Computed values

We ran PBE on Al3BN4 in Pm (under an applied pressure of 6 GPa) and found that its a is 4.765 Å, its cell length b is 2.977 Å, its unit-cell parameter c is 5.184 Å, its calculated density is 3.338 g/cc, its nearest-neighbor distance averaged over all atoms is 1.727 Å and its minimum first-shell distance around Al is 1.828 Å.
When K2Si4O9 in P-1 (uniaxial strain ε = -0.8% along [100]) is calculated with PBEsol, the a is 4.928 Å, the cell length b is 8.418 Å, the unit-cell parameter c is 12.26 Å, the calculated density is 2.322 g/cc, the nearest-neighbor distance averaged over all atoms is 1.749 Å and the minimum first-shell distance around K is 2.652 Å. As measured, unstrained K2Si4O9 (phase not stated) has a density of 2.335 g/cm³.
We ran PBEsol on FeSb2 in I4/mcm (uniaxial strain ε = -0.5% along [001]) and found that its a is 6.291 Å, its unit-cell parameter c is 5.637 Å, its calculated density is 8.914 g/cc, its nearest-neighbor distance averaged over all atoms is 2.739 Å, its minimum first-shell distance around Sb is 2.739 Å and its maximum first-shell bond length around antimony is 3.502 Å. When unstrained FeSb2 (seinajokite, marcasite type, Pnnm) is measured, the density is 8.27 g/cm³.
When Cu3Al in P-3m1 (at 2 GPa) is calculated with LDA, the a is 2.602 Å, the unit-cell parameter c is 8.005 Å, the calculated density is 7.697 g/cc, the nearest-neighbor distance averaged over all atoms is 2.491 Å and the mean bond length between the Al site and its 12 nearest neighbours is 2.565 Å.
We ran PBEsol on WMoN2 in P-3m1 and found that its a is 2.830 Å, its unit-cell parameter c is 5.701 Å, its calculated density is 12.92 g/cc, its nearest-neighbor distance averaged over all atoms is 2.166 Å, its minimum first-shell distance around W is 2.164 Å and its maximum first-shell bond length around tungsten is 2.164 Å.
When B1 ZrN (uniaxial strain ε = +1% along [111]) is calculated with PBEsol, the a is 4.558 Å, the calculated density is 7.383 g/cc, the nearest-neighbor distance averaged over all atoms is 2.279 Å, the minimum first-shell distance around N is 2.279 Å, the maximum first-shell bond length around nitrogen is 2.279 Å and the mean transverse strain ε_trans is -0.290 %. Experiment gives unstrained ZrN (Fm-3m) a density of 7.37 g/cm³. Experiment gives unstrained ZrN (NaCl type, Fm-3m) a = 4.567 Å.
We ran PBE+U on Mn7NiCr4O16 in C222 and found that its a is 8.513 Å, its cell length b is 8.933 Å and its unit-cell parameter c is 8.356 Å.
We ran PBEsol on RbK5Cl6 in C2/m and found that its a is 7.684 Å, its cell length b is 13.31 Å, its unit-cell parameter c is 7.682 Å, its calculated density is 2.214 g/cc, its nearest-neighbor distance averaged over all atoms is 3.096 Å and its lattice parameter β (conventional cell) is 109.5 degrees.
When KNi2F7 in Cmmm is calculated with PBE+U, the a is 6.194 Å, the cell length b is 10.27 Å and the unit-cell parameter c is 3.899 Å.
When wurtzite AlN in P63mc (+2.4% biaxial strain in the (11-20) plane) is calculated with PBEsol, the a is 3.160 Å, the unit-cell parameter c is 5.103 Å, the calculated density is 3.144 g/cc, the nearest-neighbor distance averaged over all atoms is 1.906 Å, the minimum first-shell distance around Al is 1.906 Å and the maximum first-shell bond length around aluminum is 1.933 Å. As measured, unstrained AlN (2H, P63mc) has a density of 3.26 g/cm³. As measured, unstrained AlN (wurtzite, P63mc) has a = 3.11, c = 4.98 Å (300 K).
When ZrTiN2 in Pmmn is calculated with PBE, the a is 3.132 Å, the cell length b is 4.457 Å, the unit-cell parameter c is 6.268 Å, the calculated density is 6.343 g/cc and the nearest-neighbor distance averaged over all atoms is 2.173 Å.
When Ba2BiTaO6 in C2/m is calculated with PBEsol, the a is 10.43 Å, the cell length b is 6.026 Å, the unit-cell parameter c is 6.103 Å, the calculated density is 8.062 g/cc, the nearest-neighbor distance averaged over all atoms is 2.169 Å and the lattice parameter β (conventional cell) is 125.2 degrees.
When YSc3InN5 in I4mm is calculated with PBEsol, the a is 3.257 Å, the unit-cell parameter c is 22.91 Å, the calculated density is 5.586 g/cc and the nearest-neighbor distance averaged over all atoms is 2.232 Å.
We ran PBE+D3(BJ) on ZrMo3Se3Te5 in Pm ((001)-plane biaxial strain: +0.75%) and found that its a is 6.438 Å, its cell length b is 3.387 Å, its unit-cell parameter c is 12.91 Å, its calculated density is 7.438 g/cc, its nearest-neighbor distance averaged over all atoms is 2.648 Å and its minimum first-shell distance around Mo is 2.514 Å.
We ran PBE+U on CaMnCO5 in Cm and found that its a is 5.542 Å, its cell length b is 13.22 Å, its unit-cell parameter c is 6.027 Å and its lattice parameter β (conventional cell) is 99.20 degrees.
We ran r²SCAN+D3(BJ) on W2TiMoSe8 in Pmm2 (at 1 GPa) and found that its a is 3.318 Å, its cell length b is 12.71 Å, its unit-cell parameter c is 5.793 Å, its calculated density is 7.774 g/cc, its nearest-neighbor distance averaged over all atoms is 2.524 Å and its minimum first-shell distance around W is 2.519 Å.